Simulation summary

crystal, space group, system, functional, remark, E_surf [J/m^2], measured
C3Nb3Ti, R3m, "(11-20)-oriented surface, 7.7 Å slab", HSE06, doubtful: it includes the strain energy of another functional's geometry, 3.32, -
stishovite (silica), -, "(101)-oriented surface, 9.0 Å slab", HSE06, -, 2.03, SiO2 (phase not stated): mean surface energy = 0.287 J/m² (surface free energy in vacuo)